DFT results

Q: What does DFT-HSE06 give for GaFe6Si [No. 123] (remark: doubtful: it includes the strain energy of another functional's geometry)?
A: The formation energy is -0.01 eV/atom.

Q: What does PET-OMat-S+D3(BJ) (machine-learned potential) give for SrRbCl3 [No. 127]?
A: The G_H is 9.55 GPa, the Hill Young's modulus E_H is 25.07 GPa, the C11 is 29.06 GPa, the C12 is 20.11 GPa, the C13 is 11.47 GPa and the C33 is 60.75 GPa.

Task: estimate the DFT-r2SCAN result for the Ag3Au2 (010) surface [No. 43] (10.5 Å film).
Answer: average nearest-neighbour interatomic distance 2.816 Å, film thickness (nucleus to nucleus) 9.354 Å and shortest interatomic distance d_min 2.754 Å

Q: What does r2SCAN+D3(BJ)-ATM give for a neutral Se-on-S antisite (next to 6 Cd) in Cd7SnS2Se6 [P1] (32-atom cell, from the pure elements) (remark: doubtful: it includes the strain energy of another functional's geometry)?
A: The ΔE_f is 0.19 eV.

Task: estimate the DFT-r2SCAN result for PbCsI3 [No. 63].
Answer: cell parameter a 4.781 Å, unit cell dimension b 15.84 Å and cell length c 12.40 Å

Q: What does DFT-r2SCAN give for a neutral barium-on-calcium antisite (Ba_Ca) in ordered Ba0.5Sr0.25Ca0.25 [No. 216] (32-atom cell)?
A: The mean density of states in a window of roughly ±0.4 eV centred on E_F is 1.381 states/eV per atom.

Task: estimate the DFT-r2SCAN result for a (100) film of Mg2TaN3 (about 10 Å thick ({11-20} on the underlying hexagonal axes)).
Answer: E_vac − E_CBM 1.69 eV

Task: estimate the RS-DDH result for Cd substituting for Zn (site 3 of 3) in Zn3PBrI2 [Pm] (1 in 12).
Answer: calculated max. energy gap near E_F 2.870 eV and calculated E_gap (HOMO-LUMO) 2.870 eV

Task: estimate the r2SCAN+rVV10 result for a neutral chlorine vacancy (V_Cl) in Li3ClI2 [No. 44] (30-atom cell, from the pure elements) (remark: doubtful: it includes the strain energy of another functional's geometry).
Answer: ΔE_f 5.07 eV

Task: estimate the DFT-PBEsol result for a free-standing 2D crystal of TiS2I2.
Answer: valence band maximum below the vacuum level 5.78 eV

Q: What does DFT-PBEsol give for the (100) surface of CsLiCdTe2 [I-4m2] (4.6 Å film)?
A: The surface energy γ is 0.30 J/m2.

Q: What does DFT-HSE06 give for a neutral copper vacancy (V_Cu) (site 1 of 3) in Cu3TiO4 [No. 10] (32-atom cell) (remark: doubtful: the run may have ended in a false, metastable or unconverged electronic or spin state)?
A: The calculated max. energy gap near E_F is 1.625 eV and the calculated E_gap (HOMO-LUMO) is 0.000 eV.
In experiments on undoped Cu3TiO4 (phase not stated), the optical gap is 2.15 eV (powder, Tauc plot with exponent 1/2, UV-Vis DRS Tauc plot).

Q: What does TM give for a neutral silver vacancy (V_Ag) (site 2 of 2) in BiAg6Mg [No. 187] (24-atom cell)?
A: The mean density of states in a window of roughly ±0.4 eV centred on E_F is 0.339 states/eV per atom.

Task: estimate the DFT-r2SCAN result for arsenopyrite-type RhP2 [No. 14].
Answer: strong-absorption edge at α = 10 × 10⁴ cm⁻¹ 1.392 eV, R(589 nm) 46.10 %, RI at 589 nm 4.900, extinction coefficient at 589 nm 1.247, RI at 193 nm 1.710 and extinction coefficient at 193 nm 2.254

Q: What does r2SCAN+rVV10 give for zirconium-site vanadium in ZrHf2S3Se3 [No. 146] (1 in 4)?
A: The cell parameter a is 6.367 Å, the cell length c is 18.12 Å, the mean distance between the dopant and its 6 nearest neighbours is 2.494 Å and the relative change in volume per atom is -1.530 %.

Q: What does DFT-r2SCAN give for Ga3AlSb4 [C2221]?
A: The cell parameter a is 12.29 Å, the unit cell dimension b is 12.29 Å and the cell length c is 6.144 Å.

Task: estimate the DFT-r2SCAN result for the Mn3TaTi2 (110) surface [No. 123] (8.4 Å film) (remark: doubtful).
Answer: average nearest-neighbour interatomic distance 2.519 Å, film thickness (nucleus to nucleus) 6.378 Å and shortest interatomic distance d_min 2.504 Å

Q: What does r2SCAN+rVV10 give for a neutral oxygen vacancy (Vac_O) (site 4 of 8) in V3TiO8 [No. 6] (24-atom cell, from the pure elements) (remark: doubtful: it includes the strain energy of another functional's geometry)?
A: The ΔE_f is 4.67 eV.

Q: What does HSEsol give for As substituting for Al in MnAl [Pm-3m] (1 in 16)?
A: The mean density of states in a window of roughly ±0.4 eV centred on E_F is 0.362 states/eV per atom, the DOS spin polarization near E_F is -47.02 % and the maximum local spin moment is 3.766 μ_B.

Task: estimate the DFT-HSE06 result for InGa4BP6 [P1].
Answer: calculated max. energy gap near E_F 1.357 eV and calculated E_gap (HOMO-LUMO) 1.357 eV

Q: What does DFT-PBEsol give for a neutral Pd vacancy (site 2 of 5) in HfPd14Ag [P4/mmm] (32-atom cell, from the pure elements)?
A: The ΔE_f is 1.25 eV.

Q: What does PET-MAD-S 1.6 (machine-learned potential) give for Sc4SbTeSeS [No. 10]?
A: The S-wave velocity of the polycrystalline material is 2.943 km s⁻¹ and the Debye temperature Θ_D from the average sound velocity is 347.3 K.

Q: What does AM05 give for Cd2Sn2As3Sb [C2]?
A: The calculated E_gap (HOMO-LUMO) is 0.000 eV.

Task: estimate the DFT-r2SCAN result for the Fe6Ge2P (10-10) surface [No. 189] (21.8 Å film).
Answer: surface energy γ 1.52 J/m2